DFT results

1. single Ru atom on freestanding GaS monolayer with one S vacancy in the top S layer: rev-vdW-DF2 on r2SCAN+rVV10 geometries (remark: the same calculation in r2SCAN+rVV10 missed its lab check; the highest hop lies on one face, not in the crossing) energy relative to the free atom (at the transition state for passing through) -1.99 eV, energy relative to an adatom on the pristine sheet (at the transition state for passing through) -0.02 eV
2. non-crystalline SiO2 with 4.1 surface OH groups per square nanometer, trimethylamine adsorbed, supercell area of 1.45 nm²: r2SCAN+rVV10 (remark: not checked against measurements; one patch of a glass that a learned potential made; the slab has a lower form) molecular adsorption energy (negative if bound) -1.02 eV
3. gas-phase reaction [AgMe]2 → 2 AgMe: PBE0-D3(BJ) (remark: not checked against measurements) dissociation enthalpy at 298 K 74.1 kJ/mol, reaction entropy at 298 K and 1 bar 114 J/(mol K)
4. dissociative ionization of gas-phase SeOBr by electron impact to give SeBr⁺ + O + 2e⁻: ωB97M-V//ωB97X-D3(BJ) (remark: not checked against measurements) thermochemical threshold energy at 0 K 12.87 eV
5. monoanion [Ta(C2H3O2)(OH)5]⁻ in water solution, octahedral, singlet, ligand bound by 1 carboxyl O; ligand, in any protonation state: acetate: ωB97M-V/SMD//B3LYP-D4 with 12 explicit outer waters total intrinsic atomic orbital charge on the outer waters -0.22 e
6. Kr–Cd pair (neutral atoms, isolated), lowest electronic state found, relative to the separated-atom limit: scalar-relativistic CCSD(T) (remark: not checked against measurements) interaction energy (1 Å apart) 204.7 eV, interaction energy (1.1 Å apart) 131.9 eV, interaction energy (1.2 Å apart) 87.45 eV, interaction energy (1.3 Å apart) 59.27 eV, interaction energy (1.4 Å apart) 40.78 eV, interaction energy (1.5 Å apart) 28.36 eV
7. the gas-phase dissociative electron attachment e⁻ + SiCl3(OCH2CF3) → SiCl3⁻ + OCH2CF3: B2GP-PLYP-D3(BJ)//ωB97X-D3(BJ) (remark: not checked against measurements) thermochemical threshold energy at 0 K 2.18 eV
8. an adlayer of SiH3 on Si-terminated C54-TiSi2(111), 1.36 nm² cell: RPBE//rev-vdW-DF2 (remark: not checked against measurements; lies above a mixture of thinner and denser layers in rev-vdW-DF2) mean formation energy per adsorbate (5.9 per nm², against SiH4(g) and H2(g)) 0.22 eV
9. rock-salt LaSb (space group Fm-3m), r2SCAN structure: HSE06 + Boltzmann transport with a constant mean free path (remark: the same calculation in r2SCAN missed its lab check; without dispersion, so weakly bound layers or chains may lie too far apart; its Fermi surface is small, so slight doping could change this greatly) ordinary weak-field Hall coefficient at 295 K (negative if electron-like) -48.1 ×10⁻¹⁰ m³/C
10. clean RuAl(110) slab, surface Ru atom (bonded to 6 Al and 4 Ru, and to C and O of the adsorbate; level with the adsorbate-free surface's top heavy atom) beside intact adsorbed hexafluoroacetylacetone (enol), adsorbed at a surface density of 1.00 × 10¹⁴ per cm²: RPBE ΔSCF on r2SCAN+rVV10 geometries (remark: its lab check passed, but had no case like this; its calibration, in a metal, may not carry over) core-level Ru 3d5/2 binding energy (from the Fermi level, calibrated to one measured line) 279.07 eV
11. initially clean w-ZnO(10-10) after exchanging 8.9 O per nm² for 2 F each, cell area 1.34 nm²: r2SCAN+rVV10 shift of the vacuum level from the unmodified surface (against the potential deep in the slab) 1.77 eV
12. amorphous InGaZnO4, O atom (bonded to 1 In, 1 Ga and 2 Zn; 3.81 Å from the defect) at interstitial H (charge +1; as a hydroxyl; nearest metals Ga at 2.5 Å, Zn at 2.5 Å, Zn at 2.7 Å, Ga at 2.8 Å and Ga at 3.0 Å): r2SCAN meta-GGA (remark: such values missed their lab check; a learned potential made the glass; includes a lasting rearrangement of the glass) quadrupole coupling C_Q of ¹⁷O 2.78 MHz, field-gradient asymmetry η 0.45